Computed values

an adlayer of NH on Rh(100), 1.16 nm² cell by RPBE//rev-vdW-DF2 (remark: lies above a mixture of thinner and denser layers in rev-vdW-DF2) => average formation energy per adsorbate with respect to NH3 and H2 gases, 8.6 adsorbates/nm² 0.55 eV
atomic phosphorus adlayer on the θ-CuAl2(101) surface with Al/Cu termination, 1.41 nm² cell by RPBE//rev-vdW-DF2 (remark: not checked against measurements; the surface itself rearranges) => average formation energy per adsorbate with respect to PH3 and H2 gases, 6.4 adsorbates/nm² -0.48 eV, average formation energy per adsorbate with respect to PH3 and H2 gases, 8.5 adsorbates/nm² -0.34 eV
CH3O adlayer on the Ir(100) surface, 1.19 nm² cell by optB88-vdW//rev-vdW-DF2 => integral formation energy per adsorbate at 8.4 nm⁻² coverage, vs. CH4(g), H2O(g) and H2(g) 0.83 eV, integral formation energy per adsorbate at 10.1 nm⁻² coverage, vs. CH4(g), H2O(g) and H2(g) 1.07 eV
an adlayer of acac on Al/Cu-terminated η2-CuAl(001) (axes b < c < a), 1.23 nm² cell, acac: acetylacetonate by rev-vdW-DF2 (remark: not checked against measurements; the surface itself rearranges; at best metastable in rev-vdW-DF2; the program warned about an electronic state; may be far too high, as forms that rebuild the surface were set aside) => integral formation energy per adsorbate at 4.9 nm⁻² coverage, vs. CH4(g), H2O(g) and H2(g) 4.43 eV